DFT results

[r²SCAN] HZO (HfZrO4) [No. 4], Pd incorporated on the Zr sublattice, an ordered alloy: Bader charge of the Pd atom (defect charge +3) = 1.61 e, Bader charge of the Pd atom (defect charge +2) = 1.55 e, Bader charge of the Pd atom (defect charge 0) = 1.49 e, Bader charge of the Pd atom (defect charge -1) = 1.29 e, Bader charge of the Pd atom (defect charge -3) = 0.61 e, Bader charge of the Pd atom (defect charge -4) = 0.11 e